Calculations on the reaction Zn* + 2 F* + Hhfac(g) → Zn vacancy + ZnF(hfac)(g) + HF(g) at a top Zn atom (originally bonded to 5 F) on ZnF2(101) slab (1.32 nm² cell) with RPBE//r2SCAN+rVV10 (remark: r2SCAN+rVV10 missed its lab check on which materials etch) yield an overall reaction energy per removed atom of 1.82 eV.

Calculations on gaseous CuCl (name: copper monochloride) with ωB97M-V//ωB97X-D3(BJ) yield an adiabatic EA of 1.28 eV.

With LDA on r2SCAN+rVV10 geometries, we obtain for a shorted capacitor of polar (Pca21) ZrO2 (001) between Ir(110) electrodes (8 cation planes thick, fcc Ir strained to fit the film, abrupt single-domain model, polarization counted from cubic fluorite, polarized from bottom to top, with one O moved from the film's outermost layer into the electrode at the bottom interface, one per 80 Å², neutral cell) (remark: the same calculation in r2SCAN+rVV10 missed its lab check) a net energy of relocating that O atom into the electrode of 4.37 eV.

With HSE06 ΔSCF on r2SCAN geometries, we obtain for a Ga atom (neighbours O at 1.86, 1.91, 1.94 and 2.26 Å; H at 1.68 Å; nearest metal Zn at 3.02 Å; 1.68 Å from the defect) at an O vacancy with one H 5.5 Å away (charge +1; as H on metal; the missing O was bonded to 1 In and 2 Ga; the metals nearest to the vacant site are Ga at 1.8 Å, Ga at 2.1 Å, In at 2.3 Å, Ga at 2.8 Å and Ga at 3.3 Å) in amorphous In-Ga-Zn oxide (In:Ga:Zn = 2:3:1) (remark: not checked against measurements; a learned potential made the glass; without the cell's charged background, about 0.2 eV higher per unit of positive charge) a gallium 2p core-level binding energy minus its mean value in the film without defects of 0.40 eV.

Calculations on the gas-phase dissociative electron attachment e⁻ + Nb(SiH3)F4 → Nb(SiH3)F3⁻ + F with CCSD(T)//ωB97X-D3(BJ) (remark: not checked against measurements) yield a 0 K thermochemical threshold energy of 3.53 eV.

With PBEsol on r2SCAN geometries, we obtain for Be migration by the vacancy mechanism in Ti5Si3 (P63/mcm) (on Ti's site, paired with a vacancy of Ti) (remark: not checked against measurements; an upper bound; activation energies built on it missed their lab check) an Em along [001] of 2.47 eV, an upper bound on the 3D migration barrier of 2.79 eV and a maximum saddle-point energy of the dopant-moving jumps, with the lowest dopant–vacancy pair as zero of 1.28 eV.

Calculations on polar Pca2₁ HfO2 with cation-site fractions of 12.5% Sc and 6.25% W (stress-free, one quasi-random Hf26Sc4W2O64 cell, single domain, axis 1 the long one and 3 along the polarization as counted from fluorite) with r²SCAN (remark: not checked against measurements) yield a piezoelectric constant e33 of -1.55 C/m², a piezoelectric constant e31 of -2.59 C/m², a piezoelectric constant e32 of -1.73 C/m², a piezoelectric constant e15 of -0.47 C/m² and a piezoelectric constant e24 of 0.53 C/m².

With r2SCAN on r2SCAN+rVV10 geometries, we obtain for a C atom (in a molecule with no bond to the surface; bonded to 2 H, O and C; one of 4 alike) of intact adsorbed Si(OEt)4 on β-Si3N4(0001) with 6.0 NH2 and 6.0 NH per nm² (coverage 0.67 per nm²) a Q_Bader of C (ground state) of 0.48 e, a final-state partial charge on C from Bader analysis, including the charge of the core hole of -0.57 e, an adsorbate's uptake of Bader electrons in response to core ionisation (overstates the charge transfer) of 0.06 and a full span of initial-state C 1s XPS shifts within the set of like atoms (highest − lowest) of 0.21 eV.

Calculations on antipolar orthorhombic (Pbca) Hf0.5Zr0.5O2 with Sc on 12.5% of the cation sites and compensating vacancies on 3.12% of the O sites (clamped to the polar phase's (001) plane at +2% biaxial strain, in its own lowest orientation, one quasi-random Hf14Zr14Sc4O62 cell) with HSE06 on r2SCAN+rVV10 geometries (remark: not checked against measurements) yield an offset of the highest occupied level from that of the polar Pca2_1 film, aligned at the anions of -0.08 eV and a CBO with respect to the polar Pca21 film, aligned at the anions of -0.02 eV.

Calculations on a polar Pca2_1 Hf0.5Zr0.5O2(001) slab between the N faces of two TiN(111) electrodes shorted together (8 cation planes thick, ordered alloy, rock-salt TiN strained to fit the film, abrupt single-domain model, polarization counted from cubic fluorite, with 1/2 O added and 1/2 H added for each outermost cation at its top interface, polarized toward the top interface) with PBEsol on r2SCAN+rVV10 geometries (remark: not checked against measurements; an electrode reconstructed; an electrode reconstructed in the reference capacitor) yield a top-interface n-type SBH change from its stoichiometric value of -1.74 eV.

With rev-vdW-DF2, we obtain for ZrCpCl3 adsorbed on Al-terminated D023-ZrAl3(110) (remark: this method missed its lab check) an adsorption energy, with more negative values meaning stronger binding of -1.64 eV and a ΔEf [Zr(s), CH4(g), HCl(g), H2(g) reference] of -1.25 eV.

With r²SCAN, we obtain for a free-standing 0.57 nm diameter [110] nanowire of AuAl2 (Fm-3m) (6 atoms per repeat, as Al4Au2, 300 K, current along the wire) (remark: not checked against measurements; partly reconstructed from the ideal cut; magnetic here, unlike the bulk, perhaps spuriously; another spin state competes) a ballistic conductance at E − EF = -0.2 eV of 2.57 G₀, a ballistic conductance at E − EF = -0.1 eV of 0.727 G₀, a ballistic conductance at E − EF = +0.1 eV of 1.31 G₀ and a ballistic conductance at E − EF = +0.2 eV of 2.25 G₀.